DFT results

- WIr, film, in (110) orientation,, ~8 Å slab cut parallel to {100} of the cubic parent structure, with Co occupying the outermost Ir sites: DFT-LDA net magnetization 0.00 Bohr magnetons per atom
- Ti₂AgAl₃ in Cmmm: EAM (force field) (remark: doubtful: it relaxed to a cell whose proportions differ from the given one's by over 8%) modulus of rigidity (Hill average) 20.73 GPa, VRH Young's modulus 56.58 GPa, νH 0.364, polycrystalline longitudinal sound velocity 4.635 km s⁻¹, polycrystalline transverse sound velocity 2.141 km s⁻¹, elastic-constant Debye temperature TD 277.1 K